First-principles data

Calculations on tetragonal AlNiRuTi [P4mm, #99] with LDA (remark: doubtful: it includes the strain energy of another functional's geometry) yield a ΔH_f of -0.64 eV/atom.
Calculations on tetragonal Cu2S2Se2SnZn [P-4, #81] (m/n superlattice, m = 2, n = 2) with PW91 yield a ΔH_f of -0.43 eV/atom.
Calculations on hexagonal AlILiP [P63mc, #186] with MACE-MPA-0 (machine-learned potential) yield a ΔH_f of -0.22 eV/atom.
With PBE, we obtain for tetragonal Co2Ge2La [I4/mmm, #139] a ΔH_f of -0.59 eV/atom.
Calculations on tetragonal In2PSb [P-4m2, #115] with PBEsol (remark: doubtful: it includes the strain energy of another functional's geometry) yield a ΔH_f of -0.09 eV/atom.
With PBEsol, we obtain for NaLaTiSnO6 [P4mm] (1 + 1 superlattice) a ΔH_f of -2.67 eV/atom.
Calculations on monoclinic Mg3SSe5Zn3 [Cm, #8] (m/n superlattice, m = 2, n = 2) with PET-MAD-S 1.6 (machine-learned potential) yield a ΔH_f of -1.18 eV/atom.
Calculations on trigonal As2Cd2Sr [P-3m1, #164] with MACE-MPA-0 (machine-learned potential) yield a ΔH_f of -0.64 eV/atom.